Within PBE, Se on the P site (8-fold site) in Sr₃P₄ (Cc) (site fraction 1/16) (remark: doubtful: it includes the strain energy of another functional's geometry) is found to have a substitution energy of 0.18 eV.

Within AM05, TaMo₂ (110) (Fmmm) (3.9-Å-thick slab) is found to have a theoretical band gap of 0.00 eV.

Cd on the Al site in LaYAl₂O₆ (R32) (site fraction 1/8) was studied in r²SCAN (remark: doubtful: the cell's symmetry or starting geometry may have kept it from a lower structure), where its largest spin moment on one atom equals 0.119 μB.

PtSb₂ (11-20) (P-3m1) (3.9-Å-thick slab) was studied in PBE, where its theoretical band gap equals 0.00 eV. Experiment gives bulk PtSb2 (phase not stated) a band gap of 0.11 eV (single crystal, 120 to 300 K, thermal gap, intrinsic region, resistivity vs temperature).

LiSnSb (100) (Cmc2₁) (6.4-Å-thick slab) was studied in PBEsol, where its electron affinity equals 3.65 eV.

InSb (Cmcm) was studied in r²SCAN, where its density of states within about 0.4 eV of the Fermi level equals 0.363 states/eV per atom.

PtNiAl₃ (P3m1) was studied in PBEsol, where its formation energy equals -0.78 eV per atom.

Within r²SCAN, antifluorite Mg₂Si is found to have a lattice constant a of 6.328 Å, a density of 2.010 g/cm³, a mean distance to the nearest neighbour of 2.740 Å and a shortest distance between two atoms of 2.740 Å. In experiments on it, a = 6.39 Å (fluorite, X-ray powder diffraction) and the density is 1.95 g/cm³.